r2SCAN run on SrMg6Au4 (P-6m2, No. 187), neutral Mg vacancy (11-fold site), 33-atom cell, from the pure elements finished: defect formation enthalpy ΔH_f = 1.51 eV
HSE06 run on Zr6RhSb2 (P31m, No. 157), neutral H at an interstitial site, 27-atom cell, from the pure elements (remark: doubtful: it includes the strain energy of another functional's geometry) finished: defect formation enthalpy ΔH_f = -0.66 eV
SevenNet-0+D3(BJ) (machine-learned potential) run on In4Al3Sb7 (Cm), neutral In vacancy (site 1 of 4), 42-atom cell, from the pure elements finished: defect formation enthalpy ΔH_f = 0.96 eV
PBEsol run on CdZn7O8 (P3m1), neutral Zn vacancy (site 3 of 7), 48-atom cell, from the pure elements (remark: doubtful) finished: defect formation enthalpy ΔH_f = 5.69 eV
PBEsol run on Ba2CaPt7B2 (C2/m, No. 12), neutral Pt vacancy (12-fold site), 36-atom cell, from the pure elements finished: defect formation enthalpy ΔH_f = 1.79 eV
PBEsol run on Ga7As6Sb (I-4m2, No. 119), neutral As vacancy (site 3 of 3), 28-atom cell, from the pure elements finished: defect formation enthalpy ΔH_f = 2.74 eV
r2SCAN run on Zr6CoAs2 (P31m, No. 157), neutral Zr self-interstitial, 27-atom cell, from the pure elements finished: defect formation enthalpy ΔH_f = 5.17 eV
HSE06 run on Y4As3Te (Pmmm), neutral Y vacancy (site 2 of 3), 32-atom cell, from the pure elements (remark: doubtful: it includes the strain energy of another functional's geometry) finished: defect formation enthalpy ΔH_f = 3.70 eV
PBEsol run on Hf3Ta2Ga3 (P-31m, No. 162), neutral Ta antisite on the Ga site, 48-atom cell, from the pure elements finished: defect formation enthalpy ΔH_f = 2.01 eV
HSE06 run on Pd5CuIn2 (Pbam), neutral In vacancy, 32-atom cell, from the pure elements (remark: doubtful: it includes the strain energy of another functional's geometry) finished: defect formation enthalpy ΔH_f = 3.42 eV
r2SCAN+SOC run on Ba3Sc2TaO9 (P-3m1, No. 164), neutral Sc antisite on the Ba site (site 1 of 2), 30-atom cell, from the pure elements (remark: doubtful: it includes the strain energy of another functional's geometry) finished: defect formation enthalpy ΔH_f = -1.90 eV
PBEsol run on V3C2Si (P63/mmc, No. 194), neutral vanadium vacancy (6-fold site), 48-atom cell, from the pure elements finished: defect formation enthalpy ΔH_f = 4.91 eV